First-principles data

According to DFT-r2SCAN, Cd substituting for In (12-fold site) in Sc3Rh2In4 (P-6) (1 in 12) has a unit cell dimension a of 7.817 Å, a unit cell dimension c of 3.390 Å, an average distance from the dopant site to its 12 nearest neighbors of 3.089 Å and a ΔV_atom/V_atom of -0.271 %.
At the DFT-r2SCAN level, Be_{Ru} in C54 RuAl₂ (1 out of 8) shows a unit cell dimension a of 4.692 Å, a unit-cell edge length b of 7.983 Å, a unit cell dimension c of 8.834 Å, an average distance from the dopant site to its 10 nearest neighbors of 2.641 Å and a ΔV_atom/V_atom of 0.312 %.
According to DFT-r2SCAN, TaW2Mo5 (I4/mmm) has a unit cell dimension a of 6.342 Å and a unit cell dimension c of 6.337 Å.
At the DFT-r2SCAN level, pyrochlore calcium pyroantimonate shows a unit cell dimension a of 10.34 Å. Experiment gives Ca2Sb2O7 (Fd-3m) a = 10.32 Å (pyrochlore).